Computed values

A15 Ta3Au [Pm-3n], +0.5% biaxial strain in the (001) plane | EAM (force field) | strain energy per atom 0.905 meV per atom | half-trace of the in-plane stress tensor (compression negative) 1.526 GPa
trigonal scandium gallium aluminum nitride ScGaAlN$_{3}$ [P3m1, trigonal], -0.75% biaxial strain in the (0001) plane | TM | strain energy per atom 2.239 meV per atom | half-trace of the in-plane stress tensor (compression negative) -4.636 GPa
rhombohedral magnesium aluminum tin oxide MgAl$_{2}$SnO$_{6}$ [R3, rhombohedral], +1.5% biaxial strain in the (0001) plane | rigid-ion Morse (force field) | strain energy per atom 6.063 meV per atom | half-trace of the in-plane stress tensor (compression negative) 6.514 GPa
insoluble anhydrite (calcium sulfate), +1.6% uniaxial strain along [100], other dimensions held | PBEsol | strain energy per atom 1.174 meV per atom | uniaxial stress (+ tensile, − compressive) 1.789 GPa
CuNbO3 [C2/m], -2% biaxial strain in the (001) plane | PBEsol | strain energy per atom 2.890 meV per atom | half-trace of the in-plane stress tensor (compression negative) -1.768 GPa
Hg2Zn3S2Te3 [R3m], +1.5% shear strain between [1-100] and [11-20] | optB88-vdW | strain energy per atom 0.303 meV per atom | shearing stress 0.255 GPa
MgZnSe2 [P-4m2], +2.25% biaxial strain in the (001) plane | LDA | strain energy per atom 4.276 meV per atom | half-trace of the in-plane stress tensor (compression negative) 1.309 GPa
monoclinic ordered Cd$_{0.75}$Zn$_{0.25}$Se$_{0.75}$Te$_{0.25}$ [Cm, monoclinic], +1.5% uniaxial strain along [100], other dimensions held | PBEsol | strain energy per atom 1.514 meV per atom | uniaxial stress (+ tensile, − compressive) 1.145 GPa
rhombohedral scandium indium sulfide ScInS$_{2}$ [R3m, rhombohedral], -3.6% biaxial strain in the (0001) plane, other dimensions held | r2SCAN | strain energy per atom 24.73 meV per atom | half-trace of the in-plane stress tensor (compression negative) -5.046 GPa
monoclinic intermetallic Lu$_{3}$HfPd$_{4}$ [Cm, monoclinic], -0.8% uniaxial strain along [001] | PET-OMat-S (machine-learned potential) | strain energy per atom 0.357 meV per atom | uniaxial stress (+ tensile, − compressive) -0.717 GPa
RbTaSCl4 [C2], +2% biaxial strain in the (010) plane | PBEsol | strain energy per atom 1.168 meV per atom | half-trace of the in-plane stress tensor (compression negative) 0.329 GPa
monoclinic CdSbP [C2, monoclinic], +1.5% uniaxial strain along [100] | LDA | strain energy per atom 0.997 meV per atom | uniaxial stress (+ tensile, − compressive) 0.807 GPa
tetragonal In$_{2}$LiSbTe$_{2}$ [I$\bar{4}$m2, tetragonal], +1.5% biaxial strain in the (110) plane | PBEsol | strain energy per atom 1.631 meV per atom | half-trace of the in-plane stress tensor (compression negative) 0.518 GPa
tetragonal magnesium acetylide [P4$_{2}$/mnm, tetragonal], +1.6% biaxial strain in the (110) plane | r2SCAN | strain energy per atom 3.847 meV per atom | half-trace of the in-plane stress tensor (compression negative) 2.908 GPa
CaScCu2Pb2 [P-3m1], +1.5% biaxial strain in the (0001) plane, other dimensions held | SevenNet-0 (machine-learned potential) | strain energy per atom 5.223 meV per atom | half-trace of the in-plane stress tensor (compression negative) 2.369 GPa
zinc blende gallium antimonide, +2% biaxial strain in the (001) plane, other dimensions held | optB86b-vdW | strain energy per atom 7.526 meV per atom | half-trace of the in-plane stress tensor (compression negative) 1.982 GPa
2H-silicon carbide, +4.5% shear strain between [1-100] and [0001] | r2SCAN | strain energy per atom 10.80 meV per atom | shearing stress 7.433 GPa
orthorhombic ordered In$_{0.25}$Ga$_{0.5}$Al$_{0.25}$As [Pmm2, orthorhombic], +0.8% biaxial strain in the (001) plane | r2SCAN | strain energy per atom 1.038 meV per atom | half-trace of the in-plane stress tensor (compression negative) 0.852 GPa
PdSe2 [P21/c], +2% biaxial strain in the (001) plane | r2SCAN+rVV10 | strain energy per atom 3.423 meV per atom | half-trace of the in-plane stress tensor (compression negative) 1.272 GPa
orthorhombic copper(I) dicyanamide [Cmcm, orthorhombic], +2% biaxial strain in the (010) plane | r2SCAN+D3(BJ) | strain energy per atom 1.693 meV per atom | half-trace of the in-plane stress tensor (compression negative) 1.099 GPa
Ga2Al2P3Sb [R3m], +2.25% shear strain between [0001] and [1-100] | GFN1-xTB (tight binding) | strain energy per atom 0.992 meV per atom | shearing stress 0.623 GPa
chalcopyrite magnesium silicon phosphide, +1% uniaxial strain along [110] | BLYP | strain energy per atom 0.608 meV per atom | uniaxial stress (+ tensile, − compressive) 0.895 GPa
hexagonal strontium telluride [P6$_{3}$/mmc, hexagonal], +2.4% uniaxial strain along [11-20], other dimensions held | PET-MAD-S 1.6 (machine-learned potential) | strain energy per atom 3.917 meV per atom | uniaxial stress (+ tensile, − compressive) 1.355 GPa
rhombohedral intermetallic Ba$_{2}$Rh$_{2}$Zn [R$\bar{3}$m, rhombohedral], -2.4% biaxial strain in the (0001) plane, other dimensions held | r2SCAN (remark: doubtful: two programs disagree under PBEsol) | strain energy per atom 17.31 meV per atom